Task: estimate the HSEsol result for Co1 Rh1 Si4 (P4/mmm).
Answer: N(E) within ~0.4 eV of E<sub>F</sub> 0.174 states/eV per atom

Task: estimate the DFT (PBEsol) result for Al1 Co3 Hf2 (R-3m).
Answer: formation energy from the elements -0.5 eV per atom

Task: estimate the HISS result for Cd2 In1 Li1 S4 (I-42m).
Answer: single-crystal elastic constant C13 44.96 GPa, single-crystal elastic constant C33 68.56 GPa, single-crystal elastic constant C44 29.44 GPa, Poisson's ratio (Hill) 0.332, polycrystalline longitudinal sound velocity 4.315 km s⁻¹ and shear sound speed (polycrystalline) 2.165 km s⁻¹

Task: estimate the r2SCAN meta-GGA result for ScGa2AlN4 (Pmm2) (+1% uniaxial strain along [100]).
Answer: calculated band gap 2.9 eV

Q: What does HSE06 hybrid DFT give for Ir5 W3 (Amm2)?
A: The calculated band gap is 0.0 eV.

Task: estimate the HSE06 hybrid DFT result for Ta (Im-3m) (+2.4% strain along [111], no Poisson relaxation).
Answer: N(E) within ~0.2 eV of E<sub>F</sub> 1.107 states/eV per atom, average electron speed at the Fermi level 6.797 10⁵ m/s, strain-induced change in total energy 9.425 meV atom⁻¹ and uniaxial tensile stress (negative in compression) 7.142 GPa

Q: What does SCAN+rVV10 give for Mg1 O3 Ti1 (Cmc2<sub>1</sub>)?
A: The directionally averaged hole effective mass (harmonic mean) is 1.607 m₀.

Q: What does rVV10 give for Mg1 O3 Sn1 (P2<sub>1</sub>/m) ((001) plane strained biaxially by -1.5%)?
A: The strain-induced change in total energy is 2.679 meV atom⁻¹ and the mean in-plane normal stress in the tension-positive convention is -2.064 GPa.

Task: estimate the HSE06 hybrid DFT result for KMgAuSe2 (P2/c).
Answer: calculated band gap 3.0 eV

Q: What does HSE06 hybrid DFT give for Mg2 O1 S3 Sn1 (Cm) (sheared by +5.4% between the [001] and [010] axes)?
A: The mean nearest-neighbour (NN) spacing is 2.230 Å, the shortest bond length from Sn to its first coordination sphere is 2.152 Å and the maximum first-shell Sn–neighbour separation r<sub>max</sub> is 2.218 Å.

Task: estimate the r2SCAN meta-GGA result for Al3 Cu1 Ru2 (Cmmm) (at a pressure of 7.5 GPa).
Answer: lattice constant a 4.077 Å, unit-cell parameter b 12.33 Å, cell length c 3.018 Å, ρ 7.590 g/cm³, mean nearest-neighbour (NN) spacing 2.508 Å and shortest bond length from Al to its first coordination sphere 2.475 Å

Task: estimate the HSE12s result for Ag1 Ba1 Br1 I5 (P1).
Answer: calculated band gap 0.0 eV